DFT results

Calculations on NaScAg2Cl6 (space group R3) (-0.75% biaxial strain in the (0001) plane) with r2SCAN+D3(BJ)-ATM yield a calculated band gap of 3.04 eV.

Calculations on MgTiCuZn (space group F-43m) with DFT (r2SCAN) yield a density of 5.546 g/cm³, a mean distance to the nearest neighbour of 2.694 Å, a lattice constant a of 6.222 Å and a mean distance from the Ti site to its 8 nearest neighbours of 2.694 Å.

With r2SCAN+rVV10, we obtain for trigonal caesium oxide (space group P-3m1) a calculated band gap of 1.39 eV. When Cs2O (R-3m) is measured, the band gap is 2.0 eV (approximate).

With r2SCAN+rVV10, we obtain for tetragonal ScY3Mg2 (space group P4/mmm) (remark: doubtful: it includes the strain energy of another functional's geometry) a formation energy of -0.06 eV per atom.

With DFT-PBEsol, we obtain for tetragonal AgVZr (space group P4/nmm) (at a pressure of 2.5 GPa) a density of states within about 0.2 eV of the Fermi level of 0.788 states/eV per atom.

With DFT (r2SCAN), we obtain for orthorhombic Cu3SrBaO5 (space group Amm2) ((001) in-plane biaxial strain of -2%) a longest distance from O to its first shell of neighbours of 2.082 Å and a strain normal to the (001) plane of 1.885 %.

Calculations on cubic GaCoMn2 (space group F-43m) ((001) in-plane biaxial strain of +3.6%) with hybrid DFT (HSE06) yield a lowest optical phonon at the zone centre (negative if imaginary) of -396.2 cm⁻¹.

With DFT (r2SCAN), we obtain for orthorhombic AuIrMoV (space group Pmmm) (keeping the VMoIrRh lattice) a resistivity at 300 K of 20.9 μΩ cm.

Calculations on orthorhombic RhMo3Ti4 (space group Pmmm) with DFT (LDA) (remark: doubtful: it includes the strain energy of another functional's geometry) yield a formation energy of -0.31 eV per atom.

With DFT (LDA), we obtain for CsCd2GaSe4 (space group I-42m) a volume of 27.9 Å³ per atom.

With hybrid DFT (HSE06), we obtain for β-barium hexafluorozirconate (+3% (001) biaxial strain, out-of-plane dimension fixed) a calculated smallest direct gap of 8.680 eV, an energy relative to the unstrained cell of 14.43 meV/atom and a mean in-plane stress, positive in tension of 4.713 GPa.

Calculations on rhombohedral bismuth(III) oxide (space group R-3c) with DFT (r2SCAN) (remark: without LO-TO splitting) yield a highest zone-center phonon frequency of 534 cm⁻¹.

With DFT-PBEsol, we obtain for orthorhombic PtPd2Cs2Se4 (space group Fmmm) (remark: doubtful) a hole mass (harmonic mean over directions) of 1.851 m_e.

Calculations on orthorhombic Al4InP3As2 (space group Imm2) with hybrid DFT (HSE06) yield a lowest optical phonon at the zone centre (negative if imaginary) of 70.70 cm⁻¹.

Calculations on tetragonal In3AgAs2S2 (space group P-4m2) with hybrid DFT (HSE06) yield a volume of 26.6 Å³ per atom.

Calculations on Hf2V2N3 (space group I4/mmm) with DFT-PBEsol yield a formation energy of -1.38 eV per atom.